a-GeSe, reaction Ge-Se + H2O → Ge-OH + H-Se of one molecule with one Ge-Se bond, at one 2.37 Å bond picked as typical, with the attacked Ge bonded to 2 Se and 2 Ge, and the leaving Se to 2 Ge at an angle of 107° to the bond, with the molecule beside it, before it reacts
functional: r2SCAN+rVV10
remark: a learned potential made the glass; other bonds change too
interatomic distance from the attacked Ge center to the leaving-group Se: 2.37 angstrom
r(Ge_attacked–O_molecule): 4.75 angstrom
distance d(O–H) between the molecule's O and the H being transferred: 0.99 angstrom
distance between the leaving-group selenium and the transferring hydrogen: 3.02 angstrom